Simulation summary

Pt2Zn (space group C2/m) by r²SCAN => E_f -0.4 eV per atom
Sc₂Sm₂BaO₇ (space group P4₂/mnm) by r²SCAN => Sc NQCC (absolute value) 13.2 MHz, highest NQR transition frequency for Sc 2.80 MHz
ordered Ba₀.₅Ca₀.₅PbCl₄ (space group Pmmm) by r2SCAN+rVV10 shifted to the HSE06 gap => refractive index at 589 nm for light polarized along a 1.97, RI at 589 nm (along b) 1.98, refractive index nc at 589 nm 1.98
Ag₄YLa (space group Cmmm) by r²SCAN => bulk modulus K 72 GPa
TiSr₇N₆ (space group Pbcn) by r²SCAN => energy spacing of the two uppermost valence bands 0.00 eV
Pt₄Sc₃ (space group R3̄) by r²SCAN => DOS at EF with SOC 0.42 per eV per atom, cohesive energy Ec including the spin-orbit interaction 5.89 eV per atom
Pt₄Y₂La (space group Immm) by r²SCAN => mean atoms-in-molecules (AIM) basin volume for La 20.9 Å³, mean atoms-in-molecules (AIM) basin volume for Y 14.9 Å³, mean atoms-in-molecules (AIM) basin volume for Pt 26.7 Å³
TcReO₆ (space group Fm3̄m) by r²SCAN => Re-5d N(EF) per eV per Re atom 0.35, Tc-4d N(EF) per eV per Tc atom 0.80, O-2p N(EF) per eV per O atom 0.12